DFT results

formula; case; functional; remark; result
gaseous SbH2I; name: dihydridoiodoantimony; r2SCAN-D4//ωB97X-D3(BJ); "not checked against measurements; probably a little low, as the bonds to iodine come out too short"; "electron affinity (vertical) 0.45 eV; vertical photodetachment energy of the anion 2.02 eV"
gaseous VO(NH2)2; name: diamidooxovanadium; ωB97M-V//ωB97X-D3(BJ); not checked against measurements; "electron affinity (vertical) 0.44 eV; AEA 0.93 eV; vertical photodetachment energy of the anion 1.68 eV"
gaseous CrO2(OH); name: hydroxodioxochromium; CCSD(T)//ωB97X-D3(BJ); "not checked against measurements; spin-contaminated"; "electron affinity (vertical) 1.99 eV; AEA 2.53 eV; vertical photodetachment energy of the anion 3.23 eV"
gaseous FeCl(CO)4; name: tetracarbonylchloroiron; ωB97M-V//ωB97X-D3(BJ); "not checked against measurements; the double hybrid and the other functionals disagree"; "electron affinity (vertical) 1.55 eV; AEA 2.27 eV; vertical photodetachment energy of the anion 3.25 eV"
gaseous NbF4; name: niobium tetrafluoride; ωB97M-V//ωB97X-D3(BJ); "not checked against measurements; spin-contaminated"; electron affinity (vertical) 0.59 eV
gaseous Fe(CO)4(NH3); name: amminetetracarbonyliron; B2GP-PLYP-D3(BJ)//ωB97X-D3(BJ); not checked against measurements; electron affinity (vertical) 0.23 eV
gaseous SiH2; name: silylene; PBE0-D3(BJ)//ωB97X-D3(BJ); not checked against measurements; "electron affinity (vertical) 1.20 eV; vertical photodetachment energy of the anion 1.22 eV"
gaseous HfOI2; name: diiodooxohafnium; B2GP-PLYP-D3(BJ)//ωB97X-D3(BJ); "not checked against measurements; probably a little low, as the bonds to iodine come out too short"; "electron affinity (vertical) 2.08 eV; vertical photodetachment energy of the anion 2.26 eV"
gaseous ZrBr3; name: zirconium tribromide; ωB97M-V//ωB97X-D3(BJ); "not checked against measurements; spin-contaminated"; electron affinity (vertical) 1.39 eV
gaseous (COF)2; name: oxalyl fluoride; r2SCAN-D4//ωB97X-D3(BJ); not checked against measurements; "electron affinity (vertical) 0.97 eV; vertical photodetachment energy of the anion 2.17 eV"
gaseous CFCl; name: chlorofluoromethylene; B2GP-PLYP-D3(BJ)//ωB97X-D3(BJ); not checked against measurements; "electron affinity (vertical) 0.59 eV; vertical photodetachment energy of the anion 1.65 eV"
gaseous Fe(O2CH)2; name: bis(formato)iron; ωB97M-V//ωB97X-D3(BJ); "not checked against measurements; the double hybrid and the other functionals disagree"; electron affinity (vertical) 0.58 eV
gaseous SiI2; name: diiodosilylene; ωB97M-V//ωB97X-D3(BJ); not checked against measurements; "electron affinity (vertical) 1.43 eV; AEA 1.71 eV; vertical photodetachment energy of the anion 1.80 eV"
gaseous [AlF3]2; name: aluminium trifluoride dimer; PBE0-D3(BJ)//ωB97X-D3(BJ); not checked against measurements; "electron affinity (vertical) 0.23 eV; AEA (anion rearranges) 1.33 eV; vertical electron detachment energy of the rearranged anion 4.16 eV"
gaseous TiCl3(SMe); name: trichloro(methanethiolato)titanium; CCSD(T)//ωB97X-D3(BJ); "not checked against measurements; a large triples correction"; "electron affinity (vertical) 2.01 eV; AEA 2.48 eV; vertical photodetachment energy of the anion 2.79 eV"
gaseous Mo(iPrCp)2; name: bis(isopropylcyclopentadienyl)molybdenum; ωB97M-V//ωB97X-D3(BJ); not checked against measurements; "electron affinity (vertical) 0.36 eV; AEA 0.51 eV; vertical photodetachment energy of the anion 0.63 eV"
gaseous ReI; name: rhenium monoiodide; ωB97M-V//ωB97X-D3(BJ); "not checked against measurements; a ground state's spin is unsure; probably a little low, as the bonds to iodine come out too short"; electron affinity (vertical) 2.04 eV
gaseous TiCl2Br2; name: dibromodichlorotitanium; ωB97M-V//ωB97X-D3(BJ); "not checked against measurements; unsure, as CCSD(T) disagrees"; "electron affinity (vertical) 2.65 eV; AEA 3.21 eV; vertical photodetachment energy of the anion 3.61 eV"
gaseous SiO2; name: silicon dioxide; ωB97M-V//ωB97X-D3(BJ); not checked against measurements; "electron affinity (vertical) 1.49 eV; AEA 2.01 eV; vertical photodetachment energy of the anion 2.81 eV"
gaseous LaI3; name: lanthanum triiodide; r2SCAN-D4//ωB97X-D3(BJ); "not checked against measurements; probably a little low, as the bonds to iodine come out too short"; "electron affinity (vertical) 1.70 eV; vertical photodetachment energy of the anion 1.88 eV"
gaseous VCl3I; name: trichloroiodovanadium; r2SCAN-D4//ωB97X-D3(BJ); "not checked against measurements; probably a little low, as the bonds to iodine come out too short"; "electron affinity (vertical) 3.13 eV; vertical photodetachment energy of the anion 3.79 eV"
gaseous NbI4; name: niobium tetraiodide; ωB97M-V//ωB97X-D3(BJ); "not checked against measurements; probably a little low, as the bonds to iodine come out too short"; "electron affinity (vertical) 2.81 eV; vertical photodetachment energy of the anion 3.25 eV"
gaseous GeClI3; name: chlorotriiodogermane; r2SCAN-D4//ωB97X-D3(BJ); "not checked against measurements; probably a little low, as the bonds to iodine come out too short"; "electron affinity (vertical) 1.74 eV; vertical photodetachment energy of the anion 3.13 eV"
gaseous SiBrI; name: bromoiodosilylene; B2GP-PLYP-D3(BJ)//ωB97X-D3(BJ); not checked against measurements; "electron affinity (vertical) 1.31 eV; AEA 1.60 eV; vertical photodetachment energy of the anion 1.72 eV"